## α-cristobalite SiO2(101) with 4.9 single silanols per nm², reaction O-H* + SnCl4 → O-SnCl3* + HCl (first ligand exchange), 1.63 nm² cell
transition-state theory on RPBE//r2SCAN+rVV10 results
remark: r2SCAN+rVV10 missed its lab check on barriers
log10 of the rate of crossing the barrier in s⁻¹ (from the gas at 1 Torr, per free site, 100 °C): -17.6
log10 of the rate of crossing the barrier in s⁻¹ (from the gas at 1 Torr, per free site, 200 °C): -13.8
log10 of the rate of crossing the barrier in s⁻¹ (from the gas at 1 Torr, per free site, 300 °C): -11.3
log10 of the rate of crossing the barrier in s⁻¹ (from the gas at 1 Torr, per free site, 400 °C): -9.5